Computed values

When a Hf substitutional on Zr neighboring a La substitutional on Zr (Hf(Zr)–La(Zr)) in baddeleyite (zirconium oxide) (charge 0, spin 1/2, about C1 symmetry, nucleus: Zr with 7 O at 2.03 to 2.33 Å, 3.9 Å from the atom with the most spin) is calculated with PBEsol on HSE06 geometries (remark: a lower, rearranged state exists; the isotropic part lacks core polarization), the ⁹¹Zr dipolar hyperfine term T (A∥ = a_iso + 2T) is -3.74 MHz.
We ran transition-state theory on r2SCAN+rVV10 on the reaction Y-O + NH3 → Y-NH2 + H-O of one molecule with one Y-O bond in Y2O3 (amorphous) (at one 2.33 Å Y–O bond chosen for a low-energy product, with the attacked Y bonded to 7 O and the leaving O bonded to 4 Y at 103°, 132° and 139° to the bond) (remark: not checked against measurements; a learned potential made the glass; other bonds change too; the search is unsure in glasses with a metal; includes a lasting rearrangement of the glass; no tunnelling or back reaction) and found that its log10 per-bond rate (s⁻¹, equilibrated with 1 bar of gas, 400 °C) is 1.3 and its log10 per-bond rate (s⁻¹, equilibrated with 1 bar of gas, 900 °C) is 2.8.
We ran r2SCAN on r2SCAN+rVV10 geometries on a Hf atom (in C13H17HfO; bonded to O and 10 C, and to O of the surface) of reacted Hf(MeCp)2Me(OMe) (split into C13H17HfO (on O) and CH3 (on Cu)) on pristine Cu2O(111) (surface coverage 0.81 nm⁻²) (remark: another termination may be more stable; the surface is metastable, as it has a lower form; includes a rearrangement of the slab; other products may be lower; less sure, as electrons probably drifted into a level that the hole pulls down) and found that its Q_Bader of Hf (final state, incl. core-hole charge) is 2.24 e and its Bader electrons gained by the adsorbate upon core-hole creation (overestimates the charge transfer) is 0.29.
When the ionization of [Sc(NO3)(H2O)5]²⁺ in water to H⁺ and the conjugate base [Sc(NO3)(OH)(H2O)4]⁺ (ligand, in any protonation state: nitrate) is calculated with PBE0-D3(BJ)/SMD//B3LYP-D4 with no outer waters and a literature proton hydration energy (remark: the same calculation in ωB97M-V/SMD missed its lab check; the method's mean absolute error on like measurements is 4.1 log units), the dissociation constant (pKa, 25 °C) is 1.9.
We ran r2SCAN+rVV10 + transition-state theory with a kT/h prefactor on a near-interfacial Si DB (back bonds to 2 O and 1 Si) in the SiO2/Si0.75Ge0.25(110) structure with Si0.75Ge0.25 constrained in-plane to the Si lattice (1.4 Å into the amorphous SiO2 from interface 1, total charge 0, reaction: Si-H + HCl → Si-Cl + H2) (remark: one path at one site in one model; the products have a lower arrangement; not checked against measurements) and found that its decadic logarithm of the ZPVE-corrected rate constant of the reverse reaction in s⁻¹ at 125 °C is -7.6 and its decadic logarithm of the ZPVE-corrected rate constant of the reverse reaction in s⁻¹ at 400 °C is 1.0.
We ran DFT (r2SCAN) on an O atom (bonded to 3 In and 1 Ga at 1.98 to 2.31 Å) in amorphous In-Ga-Zn oxide (In:Ga:Zn = 3:2:1) (defect-free, quenched sample 5) (remark: such values missed their lab check; a learned potential made the glass) and found that its ¹⁷O C_Q is 1.89 MHz and its quadrupole asymmetry parameter η is 0.64.
We ran PBEsol ΔSCF on HSE06 geometries on an O atom (bonded to 1 Ga at 1.81 Å, 1 Zn at 1.91 Å and 1 In at 2.21 Å; 5.6 Å from the defect's centre; 1.7 Å into the amorphous InGaZnO4 from the interface) at an O vacancy with added 2 H (charge +4; 1.9 Å into the amorphous InGaZnO4 from the interface) in a stack of amorphous Al2O3 on amorphous InGaZnO4 (remark: atoms' shifts narrowly missed their lab check; one small model of the interface; includes a wider rearrangement of the stack; atoms move off their sites; the passivant doesn't stay bonded at the defect) and found that its EB − ⟨EB⟩ for O 1s (average taken inside the amorphous InGaZnO4 without the defect) is 0.31 eV, its initial-state (IS) core-level shift ΔEIS of O 1s, with the mean binding energy inside the defect-free amorphous InGaZnO4 taken as zero is 0.08 eV and its O 1s CLS, screening part (ref. mean line inside defect-free a-InGaZnO4) is 0.23 eV.
We ran transition-state theory on PBEsol with r2SCAN+rVV10's prefactor on a lone Zr ad-atom on Ag(100) (remark: the same calculation in r2SCAN+rVV10 missed its lab check on barriers; the prefactor is assumed, and may be tenfold off) and found that its atomic exchange rate per path, adatom with surface atom, at 25 °C is 450000 s⁻¹, its atomic exchange rate per path, adatom with surface atom, at 100 °C is 1.1e+07 s⁻¹, its atomic exchange rate per path, adatom with surface atom, at 250 °C is 4e+08 s⁻¹ and its atomic exchange rate per path, adatom with surface atom, at 400 °C is 2.9e+09 s⁻¹.
We ran r2SCAN+rVV10//rev-vdW-DF2 on the reaction AlI2* + CuI* → AlI3* + Cu* on Al/Cu-terminated η2-CuAl(001) (axes b < c < a) (remark: this method puts whole depositions too far uphill) and found that its ΔE of reaction with adsorbates at infinite separation is 0.53 eV.
When an O atom (neighbours Ga at 1.88 Å (which has 4 O), Zn at 1.98 Å (4 O), Zn at 2.00 Å (4 O), Zn at 2.04 Å (4 O)) in amorphous oxide of Ga and Zn in the atomic ratio 1:2 (sample 6, generated by quenching, no defect introduced, smeared by 1 eV, energy axis anchored to the peak position measured for ZnO) is calculated with r2SCAN with half a core hole (remark: not checked against measurements; a learned potential made the glass), the oxygen K-edge photoabsorption cross section at peak 1 of 2 is 1.79 Mb and the oxygen K-edge photoabsorption cross section at peak 2 of 2 is 0.44 Mb.
We ran HISS on V_Ga near the SiO2/GaN(1-100) interface (0.6 Å from interface 2 on the GaN side, at a site with 3 N and 1 O nearest neighbours) (remark: one site in one model; includes a wider rearrangement of the stack; the carrier is trapped on other atoms nearby; not converged with the cell's size; the same calculation in HSE06 missed its lab check) and found that its effective correlation energy U_eff at charge state +2 is -0.38 eV, its effective correlation energy U_eff at charge state +1 is 1.51 eV and its effective correlation energy U_eff at charge state 0 is 1.34 eV.
When (011) cleavage of platinum monosilicide (space group #62) (isostructural with MnP, b axis shortest and c longest, split between layers 1.03 Å apart to give two silicon-terminated surfaces) is calculated with DFT (r2SCAN) (remark: in r2SCAN the structure is unstable, or nearly so, even before it's strained), the unrelaxed E_sep (opening δ = 0.15 Å) is 0.126 J/m^2, the unrelaxed E_sep (opening δ = 0.3 Å) is 0.405 J/m^2, the unrelaxed E_sep (opening δ = 0.45 Å) is 0.744 J/m^2, the unrelaxed E_sep (opening δ = 0.6 Å) is 1.087 J/m^2, the unrelaxed E_sep (opening δ = 0.8 Å) is 1.501 J/m^2 and the unrelaxed E_sep (opening δ = 1.05 Å) is 1.900 J/m^2.
When the aqueous conversion of [Cd(C6H4O2)2(H2O)2]²⁻ (distorted trigonal bipyramidal, singlet, ligand bound by 3 phenolic O) to [Cd(C6H4O2)(C6H5O2)(OH)]²⁻ (tetrahedral, singlet, ligand bound by 3 phenolic O, protonated at phenolic O) (balanced by liquid water; ligand, in any protonation state: catecholate) is calculated with r2SCAN-D4/SMD//B3LYP-D4 with no outer waters (remark: not checked against measurements), the standard ΔG at 25 °C is 5.4 kJ mol⁻¹.
When atomic H adsorbed on Al-terminated RuAl(100) precovered with 3.1 (Cp) per nm² (1.61 nm² cell) is calculated with r2SCAN+rVV10//rev-vdW-DF2 (remark: the same calculation in rev-vdW-DF2 missed its lab check on clean surfaces), the E_f [reference species: H2(g)] is -0.24 eV.
When the recoil ejection of In from the surface of bare bixbyite In2O3(111) (15.89 eV In recoil perpendicular to and away from the surface, site 0.87 Å below the outermost atom, 5 In–O surface bonds, cell area 1.78 nm², 0 K, one run) is calculated with r2SCAN molecular dynamics, the maximum restoring force on the In atom is 4.98 eV/Å, the In height change z − z0 at the peak restoring force is 1.85 Å, the polar ejection angle θ as the In clears the surface is 6 °, the in-plane Ek of the In recoil as it escapes the surface is 0.03 eV, the slab kinetic energy as the In atom clears the surface is 1.90 eV and the maximum slab-atom displacement d_max as the In clears the surface is 2.66 Å.
We ran RPBE//rev-vdW-DF2 on SiCl4* dissociation into SiCl3* and Cl* on Si-terminated NiSi2(111) with 15.6 preadsorbed Ni atoms per nm² (1.15 nm² of surface per periodic cell) (remark: DFT didn't follow the whole path; it binds differently on the clean surface) and found that its TS energy shift, covered minus clean surface, gas-referenced is -0.71 eV.
We ran r2SCAN ΔSCF on r2SCAN+rVV10 geometries on a surface O atom (bonded to 2 Hf, and to Hf of the adsorbate; 0.1 Å below the adsorbate-free surface's top heavy atom; O-Hf 2.15 to 2.21 Å, O-adsorbate Hf 2.00 Å) beside the adsorbed product of the step O-H* + (O)2Hf(NEtMe)2* → (O)3Hf(NEtMe)* + HNEtMe (earlier: Hf(NEtMe)4 binds at O-H and loses NEtMe as HNEtMe, then the grafted group loses NEtMe as HNEtMe to another O-H) on (001)-oriented monoclinic HfO2 after surface hydroxylation (7.6 × 10¹⁴ OH/cm² in bridging sites) (surface coverage 0.95 nm⁻²) (remark: its lab check passed, but had no case like this; the product may have lower forms) and found that its O 1s core-level binding energy (CLBE, from the surface's pre-adsorption vacuum level, aligned to one measured peak) is 535.65 eV, its O 1s core-level shift with respect to the substrate line is 0.35 eV, its O 1s CLS in the initial-state approximation, relative to the substrate peak is 0.22 eV and its final-state contribution to the O 1s core-level shift relative to the substrate peak is 0.13 eV.
We ran ωB97M-V/SMD//B3LYP-D4 on the fourth intermediate in the aqueous cleavage of the Ge-O bond of Ge(OH)F2-OSiH3 (a cluster model of SiGe's oxide) by water (3 further explicit waters, in pure water, associative path; at this point: adduct) and found that its WBI(Ge–O_leaving) is 0.33, its intrinsic atomic orbital (IAO) charge on the Ge center is 1.78 e and its q_IAO(leaving O) is -0.83 e.
We ran BEEF-vdW + harmonic transition-state theory on rescaled rev-vdW-DF2 geometries and vibrations on inward diffusion of O at the TiN(100) surface (1.4 O/nm², most stable surface site → most stable subsurface site within the top 2.15 Å) (remark: not checked against measurements) and found that its log10 k (k in s⁻¹) at 200 °C is -23.0, its log10 k (k in s⁻¹) at 300 °C is -16.8 and its log10 k (k in s⁻¹) at 400 °C is -12.5.
We ran RPBE ΔSCF on r2SCAN+rVV10 geometries on a C atom (bonded to O and 2 C, and to Cu of the surface; C-O 1.44 Å, C-C 1.47 to 1.51 Å, C-surface Cu 2.00 Å) of intact adsorbed hexafluoroacetylacetone (enol) on bare Cu(100) slab (surface coverage 0.99 nm⁻²) (remark: not checked against measurements) and found that its core-level C 1s binding-energy shift (relative to C bonded to O and 2 C in gaseous Hhfac, 1.31, 1.36 and 1.52 Å from its heavy neighbours, after adding the adsorbate-free surface's work function) is -4.21 eV.
When a Rh substitutional on Al (Rh(Al)) in α-aluminium oxide (space group #167) (charge -1, spin 1/2, about C1 symmetry, nucleus: O with 4 Al at 1.81 to 2.01 Å, 4.27 Å from the atom with the most spin) is calculated with hybrid DFT (HSE06) (remark: the sign means little, as η is near 1), the CQ(¹⁷O) is 2.19 MHz and the η is 0.99.
When an ordered monolayer of the amine C10H6F17N (R-NH2 → RNH2*, R = 1H,1H,2H,2H-perfluorodecyl) on bare w-ZnO(10-10) (2.39 molecules per square nanometre, with 2 in the computational cell) is calculated with optB88-vdW on rev-vdW-DF2 geometries (remark: this kind of calculation missed its lab check; such changes were mostly too negative), the Φ_coated − Φ_uncoated (step in E_vac at zero band bending) is -1.18 eV.
We ran r2SCAN-D4//ωB97X-D3(BJ) on the insertion reaction SiH2I2 + SiHCl → SiH2ISiHClI in the gas phase and found that its ΔH of reaction at 298 K is -212.7 kJ mol⁻¹.
We ran transition-state theory with Eckart tunneling on r2SCAN-D4//ωB97X-D3(BJ) on the reaction of NbH2Cl3 with H2 to form NbH3Cl2 and HCl in the gas phase (remark: the same calculation in ωB97M-V missed its lab check on rates) and found that its log10 of the bimolecular rate constant in cm³/(molecule·s) at 100 °C (high-pressure limit) is -29.1, its log10 of the bimolecular rate constant in cm³/(molecule·s) at 200 °C (high-pressure limit) is -25.5, its log10 of the bimolecular rate constant in cm³/(molecule·s) at 300 °C (high-pressure limit) is -23.2 and its log10 of the bimolecular rate constant in cm³/(molecule·s) at 400 °C (high-pressure limit) is -21.5.